compound  system  method  remark  result
CH3NCH* → CH3NC* + H* on Cu(111)  -  harmonic transition-state theory on rev-vdW-DF2  this method missed its lab check on barriers  lg(k_fwd/s⁻¹) at 200 °C 5.3; lg(k_fwd/s⁻¹) at 300 °C 6.8; lg(k_fwd/s⁻¹) at 400 °C 7.9; 300 °C reverse rate constant per site at unit coverages, log10(k/s⁻¹) 5.3
polar orthorhombic (Pca21) ZrO2 with La on 3.12% of the cation sites and F on 1.56% of the anion sites  σ = 0, Zr31LaO63F SQS (one configuration), homogeneous P reversal through P4_2/nmc  DFT-LDA  the same calculation in r2SCAN+rVV10 missed its lab check; real films switch at far lower fields  intrinsic coercive field from max. dE/dP along the path, forward switching 9.6 MV/cm; homogeneous-switching coercive field from the path's steepest slope, backward 9.9 MV/cm
silicon (Si)  Mg at an interstitial site (Mg_i), +2 charge state, 1 × 10²⁰ defects per cm³, excluding phonon scattering by free carriers  r2SCAN + T-matrix and Boltzmann transport  this method missed its lab check on dopants that give free carriers  phonon thermal conductivity k_ph at 300 K for a Casimir length of 20 nm 13.9 W m⁻¹ K⁻¹; phonon thermal conductivity k_ph at 300 K for a Casimir length of 100 nm 29.8 W m⁻¹ K⁻¹; phonon thermal conductivity k_ph at 300 K for a Casimir length of 1000 nm 57.8 W m⁻¹ K⁻¹
Si0.5Ge0.5(100)-(2×1), with one Cl on each dimer atom  reaction BCl3 → BCl2* + Cl* (with further changes of bonds, opening one of the surface's Si-Ge bonds), 1.22 nm² cell, gas at 10 Pa  transition-state theory on rev-vdW-DF2//r2SCAN+rVV10  this method missed its lab check on sticking probabilities; one random arrangement of the alloy; other bonds change too; the product can fall back, so it assumes a further step that takes 1 s  log10 of the net rate per site in s⁻¹ at 150 °C, ignoring competing reactions -23.9; log10 of the net rate per site in s⁻¹ at 250 °C, ignoring competing reactions -21.9; log10 of the net rate per site in s⁻¹ at 350 °C, ignoring competing reactions -20.5; log10 of the net rate per site in s⁻¹ at 450 °C, ignoring competing reactions -19.4
4H-silicon carbide  vacancy–vacancy defect pair (V_C–V_Si), 4H polytype, charge -1, spin 1/2, on the quasi-cubic site of C and the quasi-cubic site of Si, about Cs symmetry, nucleus: C with 3 Si at 1.82 to 1.84 Å, with the most spin  r2SCAN on HSE06 geometries  in a test radical the isotropic part was over 25% off the all-electron value  isotropic ¹³C hyperfine coupling constant 152 MHz; axial component b of the carbon-13 hyperfine tensor (A∥ = a + 2b) 54.4 MHz
gas-phase dissociative ionization e⁻ + pyrimidine → C4H3N2 (SMILES [c]1cncnc1) + H⁺ + 2 e⁻  -  CCSD(T)//ωB97X-D3(BJ)  -  0 K thermochemical threshold energy 18.47 eV
amorphous InGaZnO4 with a low mass density of 5.53 g cm⁻³  metal with a share of the trapped electrons at an O vacancy holding one H (charge -1; with two electrons trapped on metals)  LAK ΔSCF on r2SCAN geometries  not checked against measurements; a learned potential made the glass; some sites may ionize in a larger cell; some sites aren't minima in HSE06; some sites include a lasting rearrangement of the glass; most sites are probably less stable than at charge +1  1-sigma scatter of the In 3d core-electron binding energy shift (ΔCEBE) across 26 sites where the atom concerned is indium 0.29 eV; 1-sigma scatter of the Zn 2p core-electron binding energy shift (ΔCEBE) across 10 sites where the atom concerned is zinc 0.42 eV
amorphous In-Ga-Zn oxide (In:Ga:Zn = 4:2:3)  In atom (bonded to 5 O at 2.03 to 2.25 Å), defect-free, quenched sample 6  HSE06 on r2SCAN geometries  such values missed their lab check, which had only other elements; a learned potential made the glass  nuclear quadrupole interaction constant C_Q(¹¹⁵In) -232 MHz
a-InGaZnO (In:Ga:Zn = 1:1:4)  13 O atoms (those within 4 Å of the defect) at an O vacancy (charge 0; the missing O was bonded to 1 In, 1 Ga and 2 Zn; nearest metals Ga at 1.6 Å, Zn at 1.7 Å, In at 2.4 Å, Zn at 2.6 Å and Zn at 3.3 Å)  r2SCAN meta-GGA  not checked against measurements; a learned potential made the glass  mean initial-state chemical shift in O 1s binding energy with respect to the same sites in the defect-free host -0.02 eV
single gas-phase pair of neutral B and Sc atoms  μ < 0 if Sc is δ−, lowest-energy electronic solution found  scalar-relativistic r2SCAN  -  electric dipole moment at an internuclear distance of 1.4 Å 6.58 D; electric dipole moment at an internuclear distance of 1.5 Å 6.81 D; electric dipole moment at an internuclear distance of 1.6 Å 7.09 D; electric dipole moment at an internuclear distance of 1.8 Å 2.96 D
dried a-SiO2 with strained, exposed Si atoms and 1.4 free OH groups per nm²  N atom (in C8H24N4Ta; bonded to 2 C and Ta; accepting an H bond from O; one of 4 alike) of reacted Ta(NMe2)5 (split into C8H24N4Ta (on O) and C2H6N (on Si)), surface concentration Γ = 0.69 nm⁻²  r2SCAN+rVV10  one small patch, and a learned potential made the glass; the surface is metastable, as it has a lower form; other products may be lower  min. N-C bond distance 1.46 Å; N-C bond length (max) 1.47 Å; d(N–Ta) 2.04 Å; H···acceptor distance of the hydrogen bond accepted from O 1.81 Å; height along the surface normal, measured from the adsorbate-free slab's topmost heavy atom 0.6 Å
single gas-phase pair of neutral Ti and Pt atoms  unrestricted formalism, lowest electronic state obtained  scalar-relativistic r2SCAN  -  S² expectation value at an internuclear distance of 0.3 Å 6.01; S² expectation value at an internuclear distance of 0.35 Å 0.00; S² expectation value at an internuclear distance of 0.4 Å 0.00; S² expectation value at an internuclear distance of 0.45 Å 0.00; S² expectation value at an internuclear distance of 0.5 Å 6.01; S² expectation value at an internuclear distance of 0.6 Å 6.01